First-principles data

Formula & System & Functional & TS distance between the two Ge atoms that become bonded [Å] & R(H-Ge) in the transition-state geometry, new bond [Å] & R(Ge-H) in the transition-state geometry, bond broken [Å] & Lower bound on the TS imaginary frequency [cm-1] \\
\hline
clean Ge(111)-2×2 with adatoms & reaction GeH3SiH3(g) → GeH2SiH3* + H* (dissociative adsorption; GeH2SiH3 goes to the Ge rest atom and H to the Ge adatom) at an adatom and the nearest rest atom (bare Ge and bare Ge), 1.66 nm² cell & r2SCAN+rVV10 & 2.78 & 1.93 & 1.78 & 144 \\